Calculated properties

crystal	symmetry	system	functional	remark	result	expt.
Sc2H3Br3	R32	-	vdW-DF-cx	without LO-TO splitting	ω_max(Γ) 1484 cm-1	-
Ba2NbSnO6	P4/mmm	-	SevenNet-0 (machine-learned potential)	-	mean atomic volume 14.8 Å³ per atom	-
V3ZrSi8	#8	-	GGA-PBEsol	-	density 4.766 g/cm3; average nearest-neighbor distance ⟨dNN⟩ 2.473 Å; a-axis lattice constant 6.876 Å; b-axis length 7.248 Å; unit-cell edge length c 6.780 Å; conventional unit cell angle β 104.8 deg	-
MnPTe3	#5	-	rev-vdW-DF2	-	density 5.945 g/cm3; average nearest-neighbor distance ⟨dNN⟩ 2.492 Å; a-axis lattice constant 7.336 Å; b-axis length 11.15 Å; unit-cell edge length c 6.838 Å; conventional unit cell angle β 110.6 deg	-
LaNaCs2Cl6	#123	pressurized to 8 GPa	r²SCAN	doubtful	direction-averaged hole mass mh (harmonic mean) 3.471 m0	-
CsCl-type DyMg	-	-	PET-OMat-S (machine-learned potential)	without LO-TO splitting	ω_max(Γ) 212 cm-1	-
Ta6Mo	C2/m	+1% uniaxial strain along [010]	SevenNet-0 (machine-learned potential)	-	energy difference ΔE with respect to the unstrained lattice 0.443 meV per atom; uniaxial stress (tension positive) 0.779 GPa	-
ordered Zr0.5Ti0.5O2	#47	+2% strain along the [001] axis, no transverse cell relaxation	r²SCAN	-	average nearest-neighbor distance ⟨dNN⟩ 2.019 Å; distance from zirconium to the closest atom in its first coordination shell 2.064 Å; longest Zr bond length in the first coordination shell 2.116 Å	-
CuO	#131	-	PBE+D4	-	formation energy from the elements -0.58 eV/atom	CuO (tenorite, C2/c): formation enthalpy = -0.8089 eV/atom (298.15 K)
InNiLi2	#216	(111) in-plane biaxial strain of -1.2%	SevenNet-0 (machine-learned potential)	-	mean atomic volume 15.0 Å³ per atom	-
WVN2	#164	-	GGA-PBEsol	-	Debye characteristic temperature from elastic data 716.9 K	-
PbCl2	-	sheet, +4.5% biaxial strain in its plane	WC	-	lowest zone-center optical phonon frequency (negative if imaginary) 70.11 cm-1	-
ordered GaSe0.75S0.25	#156	-	HSE06@PBE	-	calculated Eg 1.64 eV	-
FeCo	#221	pressurized to 6 GPa	r²SCAN	-	net magnetization 2.41 μB per atom	FeCo (CsCl type (B2), Pm-3m) at ambient pressure: saturation moment per atom = 2.35 μB (atomically ordered)
Sb2Se2Te	#166	(0001) in-plane biaxial strain of +3%	PET-OMAD-S+D3(BJ) (machine-learned potential)	without LO-TO splitting	ω_max(Γ) 175 cm-1	-
ordered In0.25Ga0.75Te0.125Se0.875	#156	strained +5.4% in shear between [1-100] and [0001]	LDA	-	electron effective mass 0.07 m0	-